Calculated properties

Q: What does HSE06 give for hafnium incorporated on the aluminum sublattice adjacent to hafnium incorporated on the aluminum sublattice in rhombohedral LaAlO₃ [R3̄c, no. 167] (remark: the host may rearrange around Hf_Al–Hf_Al(0))?
A: The pairing energy (energy released on pairing) for Hf_Al⁺¹ + Hf_Al⁺¹ + 2 e⁻ -> (Hf_Al–Hf_Al)⁰ is 0.89 eV.

Task: estimate the PBE0 result for nitrogen incorporated on the oxygen sublattice adjacent to calcium incorporated on the zirconium sublattice in monoclinic ZrO₂ [P2₁/c, no. 14].
Answer: pairing energy (energy released on pairing) for Ca_Zr⁻² + N_O⁺⁴ -> (Ca_Zr–N_O)⁺² 2.29 eV and pairing energy (energy released on pairing) for Ca_Zr⁻² + N_O⁻¹ -> (Ca_Zr–N_O)⁻³ -0.64 eV

Q: What does HSE06 give for an oxygen-site vacancy adjacent to tin incorporated on the gallium sublattice in β-Ga₂O₃ [C2/m, no. 12]?
A: The pairing energy (energy released on pairing) for Sn_Ga⁺¹ + V_O⁰ -> (Sn_Ga–V_O)⁺¹ is 0.47 eV.